Calculated properties

Q: What does DFT-PBE give for CaPbHfTiO$_6$ (I-4, tetragonal) (remark: doubtful: the cell and its end members may not have kept one structure)?
A: The energy of mixing ΔE$_{mix}$ (reference states: CaPbTi$_2$O$_6$ and CaPbHf$_2$O$_6$, both in space group I-42m) is 5.841 meV per atom.